Calculated properties

According to r2SCAN+rVV10, the reaction MoO2Cl2 → MoO2Cl* + Cl* at a full inhibitor layer of ethanol (bound by EtOH → C2H5O* + ½ H2; 5.9 per nm²), less one molecule per cell, on clean Mo(110) (in-plane cell area 1.54 nm²) (remark: an unconfirmed saddle; the reference layer relaxed to a lower form) has a Bader atomic charge of the Cl atom taking part in the reaction, at the transition state of -0.64 e.

According to r2SCAN+rVV10, the etch step *CuCl + *Cl → CuCl2(g) (the Cu is an adatom, and takes Cl from the terrace) on (100) surface of copper carrying 5.9 Cl per nm² on the terrace (1.01 nm² slab cell) has a q$_{TS}$(Cl) of the reacting atom (Bader) of -0.56 e.